Calculated properties

hexagonal AcAs (P6₃/mmc) / r2SCAN+rVV10 (remark: the crystal is unstable) / reaction energy for release of solid As: 3.16 eV per As atom